Calculated properties

formula & system & method & remark & harmonic vibrational frequency of the band's lowest mode [cm-1] & harmonic wavenumber of the highest mode in the band [cm-1] \\
\hline
AlN(0001) with Al on-top site coverages θ(NH2) = 0.75 and θ(NH3) = 0.25 & band of the N-H stretch of hydrogen-bonded NH3 bonded to Al (the lower in wavenumber of 2 such; 3 modes per cell), slab model with a cell area of 1.0 nm² & r2SCAN+rVV10 & the slab has an unscreened polarization field & 2946 & 2951 \\